When Re₂Fe₇ [P3̄m1] is calculated with DFT-r2SCAN, the modulus of rigidity (G) is 81 GPa and the E is 218 GPa.

When stannite Cu₂CdGeTe₄ is calculated with r2SCAN+rVV10, the modulus of rigidity (G) is 23 GPa and the E is 59 GPa.

We ran r2SCAN+rVV10 on MgHgTeSe [R3m] and found that its modulus of rigidity (G) is 14 GPa and its E is 38 GPa.

We ran DFT-r2SCAN on Nb₂Cu₃Sb₄ [P6₃/mmc] and found that its modulus of rigidity (G) is 41 GPa and its E is 109 GPa.